DFT results

## Ag$_{3}$CuFr$_{2}$Rb$_{2}$Te$_{4}$ (Cm, monoclinic)
PBEsol results
formation energy: -0.57 eV/atom

## Ga$_{2}$MgSSeTe$_{2}$ (P1, triclinic)
PBEsol results
formation energy: -0.62 eV/atom

## Ge$_{4}$Mg$_{3}$O$_{12}$Zn (C2, monoclinic)
r2SCAN results
formation energy: -2.20 eV/atom

## AlBa$_{2}$NbO$_{6}$ (Fm$\bar{3}$m, cubic)
HSE06 results
remark: doubtful: it includes the strain energy of another functional's geometry
formation energy: -3.09 eV/atom